Computed values

compound, symmetry, system, functional, remark, result
α-cristobalite SiO2(101) with 4.9 single silanols per nm², -, "band of the C-C stretch of CH3 bonded to C (mixed with the N-C stretch of CH2 bonded to C and N; the lower in wavenumber of 2 such; one mode per cell) at the reacting site after the step O-H* + Hf(NEtMe)4 → O-Hf(NEtMe)3* + HNEtMe, 1.6 nm² cell", r2SCAN+rVV10, such values missed their lab check in r2SCAN+rVV10; the product may have lower forms, harmonic wavenumber 889 cm-1; harmonic wavenumber with D in place of H 736 cm-1
Mo(110)-(2×1)-O with O in threefold hollows at half-monolayer coverage, -, "band of the antisymmetric Mo-N stretch of NH bonded to two Mo and N (mixed with the skeletal bend at NH bonded to two Mo and N; one mode per cell) at the reacting site after the step N2H4 → NHNH2* + H* (N2H4 dissociates at a bond to H), in-plane cell area of 1.1 nm²", r2SCAN+rVV10, such values missed their lab check in r2SCAN+rVV10; the product may have lower forms, harmonic wavenumber 437 cm-1; harmonic wavenumber with D in place of H 390 cm-1
amorphous InGaZnO4 with 6.9 OH/nm², -, "band of the O-H stretch of weakly hydrogen-bonded OH bonded to Ga and W (one mode per cell) at the reacting site before the step O-H* + O-WF5* → (O)2WF4* + HF (earlier: WF6 binds at O-H and loses F as HF), in-plane cell area of 1.2 nm²", rev-vdW-DF2, "such values missed their lab check in r2SCAN+rVV10; one small patch, and a learned potential made the glass", harmonic wavenumber 3522 cm-1
hydroxylated (-111) surface of monoclinic HfO2 with 2.3 terminal OH/nm² and 2.3 bridging OH/nm², -, "band of the O-H stretch of hydrogen-bonded OH bonded to two Hf (the highest in wavenumber of 3 such; one mode per cell) at the reacting site after the step O-H* + TiCl4 → O-TiCl3* + HCl, in-plane cell area of 1.3 nm²", GGA-PBEsol, such values missed their lab check in r2SCAN+rVV10; the product may have lower forms, harmonic wavenumber 3346 cm-1
2H-tungsten diselenide, -, "(N_Se–Vac_Se) defect complex, 2H polytype, at the measured lattice, charge 0, C1 but nearly C3v symmetry, local vibrational mode: the highest of 3, mainly a stretch of W-N", RPBE, -, harmonic wavenumber 679 cm-1
"AlN(10-10), with one OH on each top Al and one H on each top N", -, "band of the O-H stretch of weakly hydrogen-bonded OH bonded to Al (one mode per cell) at the reacting site after the step O-H* + SiMe3(NMe2) → O-SiMe3* + HNMe2, 0.9 nm² cell", rev-vdW-DF2, the product may have lower forms, harmonic wavenumber 3686 cm-1
adsorbate-free Cu(111), -, "band of the antisymmetric C-H stretch of CH3 bonded to Si (6 modes per cell) at the reacting site after the step SiMe3(NMe2) → SiMe3* + NMe2*, in-plane cell area of 0.9 nm²", r2SCAN+rVV10, such values missed their lab check in r2SCAN+rVV10; the product may have lower forms, harmonic wavenumber (intensity-weighted mean) 3063 cm-1; anharmonic wavenumber (Morse estimate) 2931 cm-1; harmonic wavenumber with D in place of H 2264 cm-1
h-BN, P63/mmc, "O on N's site next to interstitial H, at the measured lattice, charge 0, Cs symmetry, local vibrational mode: the only one, mainly a stretch of B-H", GGA-PBEsol, -, harmonic wavenumber 2535 cm-1
"hydroxylated α-Al2O3(0001), with 15.3 bridging OH per nm²", -, "band of the bend of OH bonded to two Al (the higher in wavenumber of 2 such; one mode per cell) at the reacting site after the step O-H* + Ru(EtCp)2 → O-Ru(EtCp)* + EtCpH, 1.4 nm² cell", GGA-PBEsol, "such values missed their lab check in r2SCAN+rVV10; the product may have lower forms; less sure, as it couples to atoms that were held", harmonic wavenumber 772 cm-1
alpha-gallium nitride, -, "(B_Ga–F_i) defect complex, charge -1, C3v symmetry, local vibrational mode: the highest of 7, shared by the defect's B and F", RPBE at r2SCAN's lattice, -, harmonic wavenumber 1125 cm-1
β-Si3N4(0001) with surface densities of 6.0 nm⁻² for NH2 and 6.0 nm⁻² for NH, -, "band of the rock of SiH3 bonded to N (mixed with the bend of NH bonded to two Si; one mode per cell) at the reacting site after the step N-H* + SiH3(NiPr2) → N-SiH3* + HNiPr2, in-plane cell area of 1.5 nm²", r2SCAN+rVV10, such values missed their lab check in r2SCAN+rVV10; the product may have lower forms, harmonic wavenumber 727 cm-1; harmonic wavenumber with D in place of H 545 cm-1
bare Ir(111), -, "band of the rock of CH3 bonded to Al (mixed with the Al-C stretch of CH3 bonded to Al; 2 modes per cell) at the reacting site before the step Cl* + AlMe2* → AlMe2Cl (earlier: AlMe2Cl monomer dissociates at its bond to Cl), 1.0 nm² cell", rev-vdW-DF2, such values missed their lab check in r2SCAN+rVV10, harmonic wavenumber (intensity-weighted mean) 645 cm-1
adsorbate-free Ru(0001), -, "band of the symmetric Mo-Cl stretch of Cl bonded to Mo and Ru (one mode per cell) at the reacting site after the step MoCl3* → MoCl2* + Cl* (earlier: MoCl5 dissociates at its bond to Cl, then the fragment gives Cl to the face), in-plane cell area of 1.0 nm²", rev-vdW-DF2, "such values missed their lab check in r2SCAN+rVV10; other bonds also changed, which the equation doesn't show; the product may have lower forms", harmonic wavenumber 297 cm-1
A-lanthana, -, "(O_i–O_i) defect complex, charge -2, at a 6-fold site of O, C1 symmetry, local vibrational mode: the 3rd highest of 6", PBEsol at r2SCAN's lattice, "its lab check passed, but had no case like this; may lie within the host's longitudinal optical band", "harmonic wavenumber (70-site cell, one k-point) 575 cm-1"
anatase titanium dioxide, "I41/amd, No. 141", "(Y_Ti–H_i) defect complex, charge 0, C1 but nearly Cs symmetry, local vibrational mode: the 2nd highest of 2, a bend or wag of H across its bond to O", PBEsol at r2SCAN's lattice, -, harmonic wavenumber 877 cm-1
otherwise clean Si(001)-2×1 whose top layer is Ge, -, "band of the symmetric Ge-Si stretch of SiH2 bonded to two Ge (one mode per cell) at the reacting site before the step SiH2* → SiH* + H* (bridging neighbouring atoms of two dimers in one row (Ge and Ge)), in-plane cell area of 2.4 nm²", GGA-PBEsol, "less sure, as it couples to atoms that were held", harmonic wavenumber 307 cm-1